Calculated properties

crystal & symmetry & system & functional & remark & result \\
\hline
monoclinic InGaZnO₄ (indium gallium zinc oxide) & P2/m, No. 10 & complex of a W-for-In substitution and a Zn antisite on the Ga site, ordered-cation cell, In site, coordination number 6 (O), d_avg = 2.19 Å, M = 0 μB (q = +2), M = 1 μB (q = +1) & r²SCAN & such values missed their lab check & lattice relaxation energy in charge state +2, starting from the relaxed structure of charge state +1 0.94 eV; S (q = +2, from the q = +1 geometry) 44; energy of the effective phonon mode at charge +2, 1D configuration coordinate for the +2/+1 transition 17 meV; energy of the effective phonon mode at charge +1, 1D configuration coordinate for the +2/+1 transition 16 meV; PL FWHM (0 K, hole capture, initial charge +1) 0.35 eV \\
Si & - & complex of Zn at a substitutional site and interstitial Cr, spin magnetic moments of 3 and 4 μB in charge states +1 and 0, respectively & HISS & such values missed their lab check & lattice relaxation energy in charge state +1, starting from the relaxed structure of charge state 0 0.12 eV; S (q = +1, from the q = 0 geometry) 5.4; energy of the effective phonon mode at charge +1, 1D configuration coordinate for the +1/0 transition 22 meV; lattice relaxation energy in charge state 0, starting from the relaxed structure of charge state +1 0.12 eV; S (q = 0, from the q = +1 geometry) 5.2; energy of the effective phonon mode at charge 0, 1D configuration coordinate for the +1/0 transition 23 meV \\
AlN (aluminum nitride) & - & As-for-Al substitution, spin magnetic moments of 1 and 0 μB in charge states -3 and -4, respectively & r²SCAN & one charge is never the lowest (negative U); an unsure charge correction; one charge would lose its carrier to a band; such values missed their lab check & lattice relaxation energy in charge state -3, starting from the relaxed structure of charge state -4 0.80 eV; S (q = -3, from the q = -4 geometry) 16; energy of the effective phonon mode at charge -3, 1D configuration coordinate for the -3/-4 transition 43 meV; lattice relaxation energy in charge state -4, starting from the relaxed structure of charge state -3 0.90 eV; S (q = -4, from the q = -3 geometry) 17; energy of the effective phonon mode at charge -4, 1D configuration coordinate for the -3/-4 transition 45 meV \\
β-Si3N4 & P63/m & O on N's site next to interstitial O, on the N site with 3 Si neighbours at a mean 1.74 Å, net spin 1 μB at charge -2 and 0 μB at charge -3 & r²SCAN & one charge is never the lowest (negative U); such values missed their lab check & lattice relaxation energy in charge state -2, starting from the relaxed structure of charge state -3 1.76 eV; lattice relaxation energy in charge state -3, starting from the relaxed structure of charge state -2 1.64 eV \\